First-principles data

Task: estimate the r²SCAN+rVV10 result for the reaction Zr* + 4 F* + 4 Si(CH3)3(OCH3)(g) → Zr vacancy + Zr(OCH3)4(g) + 4 SiF(CH3)3(g) at a top Zr atom (originally bonded to 6 F) on non-crystalline ZrF$_{4}$ (periodic surface cell, 1.39 nm² in area) (remark: this method missed its lab check on which materials etch; one site of one small amorphous model).
Answer: overall reaction energy per atom removed 2.72 eV